When Mg₅ZnS₆ (C2/m) (-1% axial strain in the [100] direction) is calculated with DFT (PBEsol), the hole effective mass mh* harmonically averaged over directions is 0.684 m_0, the E(ε) − E(0) is 0.760 meV atom⁻¹ and the σ_uniaxial (tensile > 0) is -1.356 GPa.

When YPtBi (F4̄3m) is calculated with DFT (PBE), the VRH shear modulus G is 40.76 GPa, the isotropic Young's modulus in the Voigt–Reuss–Hill (VRH) scheme is 106.0 GPa, the elastic stiffness constant C11 is 142.4 GPa, the elastic stiffness constant C12 is 61.48 GPa, the elastic stiffness constant C44 is 40.95 GPa and the νH is 0.300.

When Mg₆O₅S (P2/m) (-1.5% axial strain in the [010] direction) is calculated with HSE06@PBE, the theoretical band-gap energy is 3.05 eV.

We ran DFT (PBE) on SnGe₄Si₇ (Cm) (+0.75% axial strain in the [010] direction) (remark: doubtful) and found that its CBM effective mass is 0.13 m_0.